{"formula": "tetragonal FeSn₄(101) surface", "sg": "No. 124", "case": "slab thickness = 4.2 Å", "xc": "DFT-HSE06", "DOS within ~0.2 eV of EF [states/eV per atom]": 0.369, "spin polarization P close to the Fermi level [%]": 9.27, "highest spin moment of any atom [μB]": 2.789}
{"formula": "MgTiO3", "sg": "P-1", "case": "(010) surface, 9.7 Å film", "xc": "DFT-HSE06", "calculated lowest direct bandgap [eV]": 5.140, "observed": "bulk MgTiO3 (R-3): band gap 3.7 eV (298 K)"}
{"formula": "As₂O₃ (arsenic(III) oxide)", "case": "Ge substitutional on As (site 2 of 2) in a sheet, substitution level 1/8", "xc": "DFT-r2SCAN", "remark": "doubtful", "electron affinity (EA) [eV]": 4.58}
{"formula": "Ca2Rh4NiB4", "sg": "Fmmm", "case": "Au substituting for Rh (site 1 of 2), 1 in 12", "xc": "SOGGA", "remark": "doubtful: it includes the strain energy of another functional's geometry", "substitution energy E_sub [eV]": 1.52}
{"formula": "orthorhombic Nb₁₀Pd₂Ta₃Ti", "sg": "No. 47", "xc": "DFT-PBEsol", "volume [A^3/atom]": 17.0}
{"formula": "NbAu4Ag", "sg": "P4/mmm", "case": "neutral Ag vacancy, 24-atom cell", "xc": "DFT-HSE06", "DOS within ~0.4 eV of EF [states/eV per atom]": 0.407}
{"formula": "triclinic ordered Fe₃Al₁.₅In₀.₅Si₃", "sg": "No. 1", "xc": "PBE0", "remark": "doubtful: it includes the strain energy of another functional's geometry", "energy of mixing ΔE_mix (reference states: Fe₃Al₂Si₃ and Fe₃In₂Si₃, both in space group P1̄) [meV atom⁻¹]": -4.714}
{"formula": "tetragonal AlGeTa₄", "sg": "No. 124", "case": "Ti substitutional on Ta, substitution level 1/16", "xc": "optPBE-vdW", "remark": "doubtful: it includes the strain energy of another functional's geometry", "substitution energy E_sub [eV]": -0.39}
{"formula": "lambda-manganese dioxide(001) surface", "case": "slab thickness = 4.0 Å", "xc": "vdW-DF2", "remark": "not the ground state", "E_vac − E_VBM [eV]": 5.92}
{"formula": "monoclinic Cs₄O₄Rh(010) surface", "sg": "No. 12", "case": "slab thickness = 9.9 Å", "xc": "PBEsol+SOC", "remark": "doubtful", "magnetic moment [μB/atom]": 0.11}
{"formula": "trigonal Ba₃Fe₂O₉Zn", "sg": "No. 164", "case": "Sr substitutional on Ba (site 1 of 2), substitution level 1/6", "xc": "DFT-r2SCAN", "unit cell dimension a [Å]": 5.553, "unit-cell parameter c [Å]": 6.846, "mean dopant-site bond length (CN = 12) [Å]": 2.748, "change in cell volume per atom [%]": -1.395}
{"formula": "monoclinic ordered In₀.₅Al₀.₅P₀.₅Sb₀.₅(010) surface", "sg": "No. 9", "case": "slab thickness = 17.0 Å", "xc": "PET-OMat-S (machine-learned potential)", "surface energy σ [J/m^2]": 0.52}